Simulation summary

formula & system & theory & remark & segregation energy from a substitutional site in bulk TaN (negative if bound) (most stable site) [eV] \\
\hline
TaN (WC-type), (11$\bar{2}$1) twin boundary, Cu on Ta site & solute coverage of one atom per 0.66 nm² & RPBE & not checked against measurements & -1.40 \\